Simulation summary

ωB97X-D3(BJ) run on gas-phase reaction Ir(Me-amd)(CO)₂ + Cl → Ir(CH₃NC(CH₃)NCH₂)(CO)₂ + HCl, Me-amd: N,N'-dimethylacetamidinate finished: Hirshfeld charge on the Ir in the first product = 0.03 e, Cl-H distance (new bond in the second product) = 1.28 Å, Cl-H Mayer bond order (new bond in the second product) = 0.99, Hirshfeld charge on the Cl in the second product = -0.13 e